We ran optB88-vdW on rev-vdW-DF2 geometries on an ordered monolayer of the alcohol C12H26O (R-OH → RO* + ½ H2, R = dodecyl) on pristine (0001) facet of Ru (molecular coverage 3.97 nm⁻², 1 per periodic cell) (remark: not checked against measurements) and found that its reaction energy per molecule (from the uncoated surface and the gas, negative if favourable) is -2.15 eV.

When the reaction O-H* + HfCl4 → O-HfCl3* + HCl at a full inhibitor layer of aniline (bound by aniline → C6H6N* + H*; 1.4 per nm²) on dried amorphous SiO2, with strained, exposed Si and 1.4 free OH per nm² (1.45 nm² cell, gas at 10 Pa) is calculated with transition-state theory on rev-vdW-DF2//r²SCAN+rVV10 (remark: not checked against measurements; one patch of a glass that a learned potential made; the slab has a lower form; with estimated vibrations), the log10 of the net rate per site in s⁻¹, ignoring competing reactions (150 °C) is 3.4, the log10 of the net rate per site in s⁻¹, ignoring competing reactions (250 °C) is 2.6 and the log10 of the net rate per site in s⁻¹, ignoring competing reactions (350 °C) is 2.1.

When the dissociation step Mo(NH2)(HI)I(ad) → Mo(NH2)I(ad) + HI(ad) on β-Mo2N(001) with mixed Mo/N termination is calculated with r²SCAN+rVV10//rev-vdW-DF2 (remark: the same calculation in rev-vdW-DF2 missed its lab check), the activation barrier from the adsorbed reactant is 0.35 eV.

We ran HSE06 ΔSCF on r²SCAN+rVV10 geometries on a Xe atom (no bond to the surface) of reacted XeF2 (split into Xe (with no bond to the surface) and 2 × F (on Hf)) on amorphous HfO2 with 6.7 OH per nm² (coverage 0.84 per nm²) (remark: its lab check passed, but had no case like this; one small patch, and a learned potential made the glass; other products may be lower) and found that its core-level Xe 3d5/2 binding energy (from the vacuum level of the adsorbate-free surface, calibrated to one measured line) is 674.60 eV.

We ran DFT-r2SCAN on a Ga atom (bonded to 4 O; 3.30 Å from the defect) at an O vacancy holding two H (charge +2; as one H on metal and a hydroxyl; the missing O was bonded to 1 In, 1 Ga and 2 Zn; nearest metals Ga at 1.8 Å, In at 2.1 Å, Zn at 2.4 Å, Zn at 2.5 Å and In at 3.5 Å) in a-InGaZnO4 cooled at a rate of 270 × 10¹² K/s (remark: such values missed their lab check; a learned potential made the glass; the sign means little, as η is near 1) and found that its quadrupole coupling C_Q of ⁷¹Ga is -6.6 MHz and its field-gradient asymmetry η is 0.96.

We ran PBE0-D3(BJ)/SMD//B3LYP-D4 with no outer waters on the aqueous conversion of [B(O2)(OH)3]²⁻ (tetrahedral, singlet, ligand bound by 1 O) to [BO(O2)(OH)]²⁻ (trigonal planar, singlet, ligand bound by 1 O) (balanced by liquid water; ligand, in any protonation state: peroxide) (remark: not checked against measurements) and found that its standard Gibbs energy change at 25 °C is -4.8 kJ/mol.

We ran r²SCAN+rVV10 on B2H6 adsorbed on Si(100)-(2×1), with one OH and one H on each dimer, and every OH on the same side of the row (coverage 0.85 per nm², intact) and found that its net Bader charge on the adsorbate is 0.01 e and its vacuum level shift on adsorption is 0.05 eV.

We ran vdW-DF2 on PH3 adsorbed on bare Cu(100) (coverage 0.99 per nm², intact) (remark: the same calculation in r2SCAN+rVV10 missed its lab check) and found that its adsorption energy (negative if bound) is -0.53 eV.

We ran r²SCAN ΔSCF on r²SCAN+rVV10 geometries on a surface Mg atom (bonded to 5 O, and to Cl of the adsorbate; 0.1 Å above the adsorbate-free surface's top heavy atom; one of 4 alike) beside intact adsorbed ZrCl4 on clean MgO(100) surface (adsorbed at an areal density of 0.71/nm²) (remark: its lab check passed, but had no case like this; a bond of the surface opens) and found that its core-level Mg 2p3/2 binding-energy shift (relative to the substrate's own line) is 0.91 eV, its initial-state part of the Mg 2p3/2 shift (relative to the substrate's own line) is 0.77 eV and its final-state (screening) part of the Mg 2p3/2 shift (relative to the substrate's own line) is 0.14 eV.

When monoclinic (P21/c) ZrO2 with Ca on 3.12% of the cation sites and Nb on 6.25% of the cation sites (stress-free, one quasi-random Zr29Nb2CaO64 cell) is calculated with DFT (LDA) (remark: not checked against measurements), the mean optical permittivity is 5.38.

We ran HSE06 on r²SCAN geometries on an O atom (bonded to 3 In and 1 Zn; 3.58 Å from the defect) at interstitial H (charge -1; as a hydroxyl; nearest metals In at 2.6 Å, In at 2.7 Å, In at 2.7 Å, In at 2.8 Å and In at 2.9 Å) in amorphous In-Ga-Zn oxide (In:Ga:Zn = 10:1:1) (remark: such values missed their lab check; a learned potential made the glass; it may ionize in a larger cell; metals trap two of the electrons, and in HSE06 such forms are almost never as stable as charge +1) and found that its quadrupole coupling C_Q of ¹⁷O is -2.98 MHz.

We ran B2GP-PLYP-D3(BJ)//ωB97X-D3(BJ) on the gas-phase ion-pair formation e⁻ + OsH → Os⁺ + H⁻ + e⁻ (remark: not checked against measurements) and found that its thermochemical threshold energy at 0 K is 10.40 eV.

We ran r²SCAN with HSE06 band edges on a Mo interstitial defect (Mo_i) in Si2ON2 (Cmc21) (remark: a lower state may be missing) and found that its highest stable charge is 3 e and its lowest stable charge is -3 e.

When the loss of one Cl atom from adsorbed MoCl5 to the Mo(110) surface, leaving MoCl4* and Cl*, at a hydrogen precoverage of 10.7 atoms per nm² (slab cell with a surface area of 1.12 nm²) is calculated with rev-vdW-DF2 (remark: this method missed its lab check on clean surfaces' barriers; the saddle has no imaginary mode on a rigid slab; the layer rearranges into a higher form than its reference, and a lower one may exist), the energy of the transition state relative to the gas-phase reactant is -4.76 eV.

When an O vacancy holding one H in amorphous In-Ga-Zn oxide (In:Ga:Zn = 5:1:3) (charge -1, with H bonded to In at 1.85 Å, In at 2.03 Å, and 2.43 Å from the nearest O) is calculated with DFT-r2SCAN (remark: a learned potential made the glass; this method's wavenumbers just missed their lab check), the highest harmonic wavenumber of H is 1385 cm-1 and the Bader charge of H is -0.44 e.

When interstitial H in a stack of monoclinic HfO2(001) sandwiched between Ti3AlC(001) electrodes (sheet concentration of 7.5×10¹³ cm⁻² in monoclinic-phase HfO2, located 8.5 Å from the electrode's outer atomic plane at interface 1) is calculated with LAK (remark: one site in one model), the charge state at the electrode's Fermi level is -1 e, the number of Bader electrons that the electrode gains from the defect is -0.20 and the Bader charge of the H atom is -0.57 e.

When the gas-phase reaction AlMe2Cl(PH3) → AlMe2Cl + PH3 is calculated with a collision-limit estimate on CCSD(T)//PBE0-D3(BJ) (remark: not checked against measurements; at the collision or kT/h limit), the log10 of an upper bound on the high-pressure rate constant in s⁻¹ (400 °C) is 13.1.

We ran r²SCAN on r²SCAN+rVV10 geometries on one Ne atom in a-SiN:H ([H] = 20 at.%, cell composition Si44N62H26) (lowest-energy solute site in one amorphous cell, centred 2.94 Å from the nearest atom of the solute-free host, minimum solute–host separation r(Ne–H) = 2.94 Å) (remark: not checked against measurements; the glass is a bond-switching model) and found that its solution energy (from the free gas, negative if bound) is -0.05 eV.

When HfCoP (Pnma) (at the r2SCAN equilibrium geometry, lattice constants ordered b < a < c) is calculated with LAK (remark: its Fermi surface is small, so slight doping could change this greatly), the ballistic conductance per area (across the (111) plane) is 0.0550 ×10¹⁵ S/m².